| crystal | space group | case | method | net magnetization [Bohr magnetons per atom] |
|---|---|---|---|---|
| Pd9Ni2Te | P4/mmm | - | r2SCAN meta-GGA | 0.3 |
| cesium chromium selenide CsCrSe₂ | R3̄m | - | WC | 0.8 |
| V-Fe-Ni compound V₂FeNi₃ | P4/mmm | fixed Mn₂FeNi₃ cell | r2SCAN meta-GGA | 0.6 |
| hafnium iron antimonide HfFeSb | P6₃mc | - | optB88-vdW | 0.3 |